formula & space group & functional & ΔH$_f$ [eV per atom] \\
\hline
ordered LaMnGe$_{0.5}$Si$_{0.5}$ & No. 99 & r2SCAN & -0.6 \\
Sc$_6$CO$_5$ & No. 12 & r2SCAN & -2.9 \\